HSE06 on r2SCAN geometries predicts that an O atom (neighbours Zn at 2.08 Å (which has 4 O), Ga at 2.13 Å (4 O), In at 2.16 Å (6 O), In at 2.17 Å (5 O); 2.52 Å from the defect) at interstitial H (charge -1; as H on metal; nearest metals Ga at 1.6 Å, Zn at 1.8 Å, Zn at 2.5 Å, Ga at 2.6 Å and Zn at 2.7 Å) in non-crystalline InGaZnO4 formed by cooling at 3 kelvin per picosecond (remark: such values missed their lab check; a learned potential made the glass; usually not the lowest form at this charge) has a quadrupole coupling C_Q of ¹⁷O of 4.33 MHz and a field-gradient asymmetry η of 0.78.